Calculations on N on As's site with added H near the interface of Al2O3 on As-terminated In0.5Ga0.5As(001) (3.8 Å into the In0.5Ga0.5As from interface 1, the upper As-terminated (001) face of In0.5Ga0.5As against Al2O3) with TASK (remark: one site in one model; a metastable level in HSE06; the same calculation in HSE06 missed its lab check) yield a transition level above valence band of In0.5Ga0.5As (+1/0) of 0.63 eV.